DFT results

With r²SCAN ΔSCF on r²SCAN+rVV10 geometries, we obtain for a surface Co atom (bonded to H and 9 Co, and to Si of the adsorbate; 0.1 Å above the adsorbate-free surface's top heavy atom; one of 2 alike) beside reacted SiH2Cl2 (split into Cl2Si (on Co) and 2 × H (on Co)) on pristine Co(0001) (adsorbed at an areal density of 1.19/nm²) (remark: its lab check passed, but had no case like this; its calibration, in a metal, may not carry over; other products may be lower; about the mean of a spin-split line) a core-level Co 2p3/2 binding energy (from the Fermi level, calibrated to one measured line) of 778.47 eV.